Simulation summary

Task: estimate the r²SCAN+rVV10, from the optical spectrum result for Sn4SbTe7 (P-3m1).
Answer: plasma energy of the free electrons 2.57 eV

Q: What does r2SCAN meta-GGA give for NaZn2AlS4 (I-42m, No. 121)?
A: The density is 3.05 g/cm³, the energy above competing phases is 51 meV/atom and the cohesive energy is 3.57 eV/atom.

Q: What does r2SCAN meta-GGA give for YHf2B6 (P6/mmm)?
A: The width of the hyperbolic range of photon energy is 0.00 eV, the chroma C* is 3, the lightness L* is 72, the redness a* is -1, the yellowness b* is -3.1 and the least plasma energy over polarisations is 5.12 eV.

Task: estimate the r²SCAN+rVV10 result for SrCaMg (P4/nmm, No. 129).
Answer: energy of formation -0.04 eV/atom